Calculated properties

[WC] Mg2PtAg (No. 225): density of states within about 0.2 eV of the Fermi level = 0.309 states/eV per atom, mean Fermi velocity = 10.62 10⁵ m/s
[HSE06] SnGe5 (No. 156), at 6 GPa (remark: doubtful): computed band gap = 0.3 eV
[r²SCAN] sodium metaborate (No. 36), [010] axis strained uniaxially by -3% (remark: without LO-TO splitting): highest zone-center phonon frequency = 1470 cm⁻¹
[rVV10] Sn2SO2 (No. 8): formation energy = -1.2 eV per atom